Calculated properties

Compound  Space group  Case  Theory  Result
Hf2SnS5Se  P3m1, #156  (0001)-plane biaxial strain: -3%  PET-OMat-S+D3(BJ) (machine-learned potential)  energy relative to the unstrained cell 20.97 meV/atom; mean in-plane stress, positive in tension -5.232 GPa
Sn3SeTe2  I4/mmm, #139  uniaxially strained by +0.5% along [001]  WC  energy relative to the unstrained cell 0.331 meV/atom; uniaxial stress, positive in tension 0.694 GPa
Co4Cu5Ni  P2/m, #10  uniaxially strained by +0.8% along [100]  EAM (force field)  energy relative to the unstrained cell 0.385 meV/atom; uniaxial stress, positive in tension 1.250 GPa
TiV2CrC4  R3m  +1.5% biaxial strain in the (0001) plane, other dimensions held  PET-OMat-S (machine-learned potential)  energy relative to the unstrained cell 7.919 meV/atom; mean in-plane stress, positive in tension 8.915 GPa